DFT results

According to PBEsol+DMFT, Co3Al2 in R-3m (+1.6% uniaxial strain along [0001], other dimensions held) has a largest persistent d-electron local moment in the paramagnet of 0.561 μB, an instantaneous d-shell moment (maximum over sites) of 1.482 μB and a quasiparticle mass enhancement factor m*/mb of 1.959.
According to PBEsol+DMFT, FeAl in R3̄m (remark: not the ground state) has a largest persistent d-electron local moment in the paramagnet of 1.500 μB, an instantaneous d-shell moment (maximum over sites) of 2.158 μB and a quasiparticle mass enhancement factor m*/mb of 3.726.
At the PBEsol+DMFT level, V₂NiAl₂B₂ in Cmmm ((001) biaxial strain, ε = -1%) shows a largest persistent d-electron local moment in the paramagnet of 0.248 μB, an instantaneous d-shell moment (maximum over sites) of 1.819 μB and a quasiparticle mass enhancement factor m*/mb of 1.258.
According to PBEsol+DMFT, MnNi₂Al₅ in I4/mmm has a largest persistent d-electron local moment in the paramagnet of 2.144 μB and an instantaneous d-shell moment (maximum over sites) of 2.649 μB.
According to PBEsol+DMFT, MnNi₂Al₄ in R3̄m (with the lattice vectors of MnPt₂Al₄) has a largest persistent d-electron local moment in the paramagnet of 2.426 μB and an instantaneous d-shell moment (maximum over sites) of 2.868 μB.
According to PBEsol+DMFT, PdO₂F₅ in P1 (pressure: 0.5 GPa) has a largest persistent d-electron local moment in the paramagnet of 0.038 μB, an instantaneous d-shell moment (maximum over sites) of 1.022 μB and a quasiparticle mass enhancement factor m*/mb of 1.004.
At the PBEsol+DMFT level, Ti₂Fe in I4/mmm ((110) biaxial strain, ε = +0.5%) shows a largest persistent d-electron local moment in the paramagnet of 0.235 μB, an instantaneous d-shell moment (maximum over sites) of 1.677 μB and a quasiparticle mass enhancement factor m*/mb of 1.260.
At the PBEsol+DMFT level, V₃TeSe₅ in Cm shows a largest persistent d-electron local moment in the paramagnet of 0.604 μB, an instantaneous d-shell moment (maximum over sites) of 1.946 μB and a quasiparticle mass enhancement factor m*/mb of 1.451.
At the PBEsol+DMFT level, CoAg₄Al₃ in Pm (with the lattice vectors of CoAg₄Cu₃) shows a largest persistent d-electron local moment in the paramagnet of 0.400 μB, an instantaneous d-shell moment (maximum over sites) of 1.389 μB and a quasiparticle mass enhancement factor m*/mb of 1.437.
At the PBEsol+DMFT level, NiVO₄ in P2/c (pressure: 1.5 GPa) shows a largest persistent d-electron local moment in the paramagnet of 0.814 μB, an instantaneous d-shell moment (maximum over sites) of 1.400 μB and a quasiparticle mass enhancement factor m*/mb of 2.733.
At the PBEsol+DMFT level, FePdS₂ in P6̄m2 (pressure: 8 GPa) shows a largest persistent d-electron local moment in the paramagnet of 0.470 μB, an instantaneous d-shell moment (maximum over sites) of 1.716 μB and a quasiparticle mass enhancement factor m*/mb of 1.455.
According to PBEsol+DMFT, V₅CuFe₄ in P4/mmm has a largest persistent d-electron local moment in the paramagnet of 0.508 μB, an instantaneous d-shell moment (maximum over sites) of 1.988 μB and a quasiparticle mass enhancement factor m*/mb of 1.549.
According to PBEsol+DMFT, V₂MnIr₉ in P4/mmm (remark: not the ground state) has a largest persistent d-electron local moment in the paramagnet of 3.041 μB and an instantaneous d-shell moment (maximum over sites) of 3.346 μB.
At the PBEsol+DMFT level, CrTe₂ in C2/m (with the lattice vectors of VTe₂) shows a largest persistent d-electron local moment in the paramagnet of 2.912 μB and an instantaneous d-shell moment (maximum over sites) of 3.225 μB.
According to PBEsol+DMFT, V₃S₂Te₄ in P3m1 (with the lattice vectors of Nb₃S₂Te₄) has a largest persistent d-electron local moment in the paramagnet of 0.787 μB, an instantaneous d-shell moment (maximum over sites) of 1.994 μB and a quasiparticle mass enhancement factor m*/mb of 1.739.
According to PBEsol+DMFT, NaFeBi₂O₆ in R3 has a largest persistent d-electron local moment in the paramagnet of 4.704 μB and an instantaneous d-shell moment (maximum over sites) of 4.732 μB.
According to PBEsol+DMFT, Mn3FeNi4 in P2/m has a largest persistent d-electron local moment in the paramagnet of 3.485 μB and an instantaneous d-shell moment (maximum over sites) of 3.649 μB.
At the PBEsol+DMFT level, Co7Ag in P-6m2 shows a largest persistent d-electron local moment in the paramagnet of 1.015 μB, an instantaneous d-shell moment (maximum over sites) of 1.677 μB and a quasiparticle mass enhancement factor m*/mb of 2.845.
According to PBEsol+DMFT, Ni₂AuIn₂ in P3m1 has a largest persistent d-electron local moment in the paramagnet of 0.063 μB, an instantaneous d-shell moment (maximum over sites) of 0.963 μB and a quasiparticle mass enhancement factor m*/mb of 1.260.
At the PBEsol+DMFT level, Mn₂Fe₅Co in P3m1 shows a largest persistent d-electron local moment in the paramagnet of 0.498 μB, an instantaneous d-shell moment (maximum over sites) of 2.083 μB and a quasiparticle mass enhancement factor m*/mb of 1.547.
At the PBEsol+DMFT level, Y2IrNi3 in R-3m shows a largest persistent d-electron local moment in the paramagnet of 0.098 μB, an instantaneous d-shell moment (maximum over sites) of 1.034 μB and a quasiparticle mass enhancement factor m*/mb of 1.327.
According to PBEsol+DMFT, MoPO₅ in C2/c (pressure: 6 GPa) has a largest persistent d-electron local moment in the paramagnet of 0.750 μB, an instantaneous d-shell moment (maximum over sites) of 1.675 μB and a quasiparticle mass enhancement factor m*/mb of 1.918.
According to PBEsol+DMFT, CrMoB₄ in P6/mmm has a largest persistent d-electron local moment in the paramagnet of 1.117 μB, an instantaneous d-shell moment (maximum over sites) of 2.143 μB and a quasiparticle mass enhancement factor m*/mb of 2.307.
According to PBEsol+DMFT, W₂V₂S₅Te₃ in Pm ((100) biaxial strain, ε = -1.5%) has a largest persistent d-electron local moment in the paramagnet of 0.438 μB, an instantaneous d-shell moment (maximum over sites) of 1.882 μB and a quasiparticle mass enhancement factor m*/mb of 1.253.
At the PBEsol+DMFT level, MgTiTe2 in P63/mmc (on the lattice of MgZrTe2) shows a largest persistent d-electron local moment in the paramagnet of 0.491 μB and an instantaneous d-shell moment (maximum over sites) of 1.805 μB.
At the PBEsol+DMFT level, CaF2-type FeSi₂ ((111) biaxial strain, ε = +1.5%) shows a largest persistent d-electron local moment in the paramagnet of 0.303 μB, an instantaneous d-shell moment (maximum over sites) of 1.609 μB and a quasiparticle mass enhancement factor m*/mb of 1.344.
At the PBEsol+DMFT level, Fe₃Ir in P6₃/mmc ((0001) biaxial strain, ε = +3%) shows a largest persistent d-electron local moment in the paramagnet of 0.551 μB, an instantaneous d-shell moment (maximum over sites) of 1.959 μB and a quasiparticle mass enhancement factor m*/mb of 1.676.
At the PBEsol+DMFT level, MnFe₅Pd₂ in Pmmm shows a largest persistent d-electron local moment in the paramagnet of 3.746 μB and an instantaneous d-shell moment (maximum over sites) of 3.865 μB.
According to PBEsol+DMFT, CoPtAl₂ in P2₁ ([100] axis strained uniaxially by +1.5%) has a largest persistent d-electron local moment in the paramagnet of 0.425 μB, an instantaneous d-shell moment (maximum over sites) of 1.389 μB and a quasiparticle mass enhancement factor m*/mb of 1.577.
According to PBEsol+DMFT, Y2Mn2Ga2C in C2/m (remark: doubtful: the result may owe much to the strain of another method's geometry) has a largest persistent d-electron local moment in the paramagnet of 2.318 μB.
At the PBEsol+DMFT level, Fe₈Cd in I4/mmm shows a largest persistent d-electron local moment in the paramagnet of 2.144 μB and an instantaneous d-shell moment (maximum over sites) of 2.540 μB.
At the PBEsol+DMFT level, CaCu₃O₄ in Cmmm ([010] axis strained uniaxially by -1%) shows a largest persistent d-electron local moment in the paramagnet of 0.472 μB, an instantaneous d-shell moment (maximum over sites) of 0.911 μB and a quasiparticle mass enhancement factor m*/mb of 3.629.